First-principles data

compound; space group; system; theory; remark; result; experimental value
Ca2Zn2GeSn; P-6m2; -; optB88-vdW; -; lowest zone-centre optic mode frequency (negative when imaginary) -78.60 cm^-1; -
RhPt2; Immm; -; DFT-r2SCAN; -; "unit-cell edge length a 2.759 Å; lattice constant b 3.887 Å; c 8.261 Å; density 18.48 g cm⁻³; mean nearest-neighbour (NN) spacing 2.736 Å"; -
Ti3Ru3Ir2RhAl3; Imm2; -; DFT-HSE06; -; calculated E_g 0.66 eV; -
La2Ni2GaAs; P-6m2; -; PBEsol+DMFT; -; "largest persistent d-electron local moment in the paramagnet 0.091 μ_B; largest instantaneous d-electron local moment 1.007 μ_B; ratio of the quasiparticle effective mass to the band mass 1.182"; -
β-cristobalite silicon dioxide; I-42d; -; DFT (LDA); -; calculated E_g 5.76 eV; SiO2 (phase not stated): band gap 9.0 eV (300 K)
MnIn; Pm-3m; -; DFT (LDA); not the ground state; "near-Fermi-level density of states (DOS, window half-width ≈ 0.2 eV) 1.107 states/eV per atom; mean Fermi velocity ⟨v_F⟩ 3.074 10⁵ m/s; spin polarization P close to the Fermi level -44.65 %; largest local magnetic moment (spin contribution) 2.811 μ_B"; -
Y2SnTe4; C2/m; -; DFT (LDA); -; compression modulus 36 GPa; -
LiTiRuSb; F-43m; -; DFT-r2SCAN; -; mean atomic volume 15.2 Å3/atom; -
MgZn4Se2Te3; R3m; -; SevenNet-l3i5 (machine-learned potential); -; mean atomic volume 28.1 Å3/atom; -
TiTaNb2; Fm-3m; -; DFT-r2SCAN; -; mean atomic volume 17.9 Å3/atom; -
Hg2Cd3S4Se; R3m; -; DFT-PBEsol; -; compression modulus 59 GPa; -
indium gallium zinc oxide; R3m; -1% equibiaxial strain in (0001); DFT-r2SCAN; -; strain perpendicular to the (0001) plane 0.953 %; -
AgNbO3; R-3c; -; DFT-PBEsol; without LO-TO splitting; maximum zone-center phonon frequency (no LO-TO splitting) 862 cm^-1; -
NaAgZnS2; P3m1; -; DFT-PBEsol; -; mean atomic volume 19.6 Å3/atom; -
Mo3S5Se; R3; -; r²SCAN+SOC; doubtful; hole conductivity effective mass (directional harmonic mean) 1.196 mₑ; -
ScSeF; C2/m; -; HSE06+D3; -; lowest zone-centre optic mode frequency (negative when imaginary) 88.00 cm^-1; -
vanadium(II) sulfide; Pnma; -0.5% equibiaxial strain in (001); DFT-PBEsol; -; "near-Fermi-level density of states (DOS, window half-width ≈ 0.2 eV) 0.897 states/eV per atom; elastic strain energy 0.590 meV atom⁻¹; average in-plane normal stress (+ tensile, − compressive) -1.441 GPa"; -
MoSbF6; R-3; -; TM; -; largest local magnetic moment (spin contribution) 2.539 μ_B; -
Sc2MoB6; P6/mmm; -; r²SCAN+rVV10; -; mean atomic volume 9.3 Å3/atom; -
Ti2CoSi; F-43m; on the lattice of Ti2CoGa; DFT (LDA); without LO-TO splitting; maximum zone-center phonon frequency (no LO-TO splitting) 322 cm^-1; -
InGa3BAs5; Cm; -; DFT-r2SCAN; -; mean atomic volume 21.7 Å3/atom; -
Sb3AsNb4O16; P1; -; MACE-MPA-0 (machine-learned potential); -; heat of formation -2.19 eV per atom; -
ScBr2I; Cmcm; -; OFR2; -; average electron effective mass 0.87 mₑ; -
NaLaSn2O6; R3; -; DFT (LDA); doubtful: it includes the strain energy of another functional's geometry; heat of formation -2.44 eV per atom; -
LiAuS; Cmcm; -; DFT (LDA); -; average electron effective mass 0.39 mₑ; -
Lu2Ga; I4/mmm; -; AM05; -; "near-Fermi-level density of states (DOS, window half-width ≈ 0.2 eV) 0.716 states/eV per atom; mean Fermi velocity ⟨v_F⟩ 3.319 10⁵ m/s"; -
Zr3Pt4Sb4; I-42m; -; DFT-HSE06; -; calculated E_g 1.42 eV; -
germanium; -; at p = 2 GPa; DFT-PBEsol; -; calculated E_g 0.15 eV; -
NiCu2Ag; P2/m; -; DFT-PBEsol; -; magnetization M 0.03 μ_B/atom; -
Ni5SiAs; P4/mmm; -0.5% [001] uniaxial strain; HSE03; -; calculated E_g 0.00 eV; -
copper gallium selenide; P4_2/m; -; DFT-PBEsol; -; compression modulus 11 GPa; CuGaSe2 (chalcopyrite, I-42d): bulk modulus 71 GPa
K2CaMgF6; Fm-3m; -; DFT-r2SCAN; without LO-TO splitting; maximum zone-center phonon frequency (no LO-TO splitting) 509 cm^-1; -